r2SCAN+rVV10 predicts that the reaction Hf(MeCp)2Me(OMe) → C14H19HfO* + H* (by C-H scission; Hf(MeCp)2Me(OMe) = methoxo(methyl)bis(methylcyclopentadienyl)hafnium) on bare NiAl(110) (0.92 nm² cell) has a Bader charge of the reacting Ni atom at the transition state of -1.20 e, a Bader charge of the reacting Al atom at the transition state of 1.84 e, a Bader charge of the reacting C atom at the transition state of 0.28 e and a Bader charge of the reacting H atom at the transition state of -0.18 e.